{"formula": "YbAg5", "sg": "F-43m", "xc": "r2SCAN", "bulk modulus [GPa]": 82}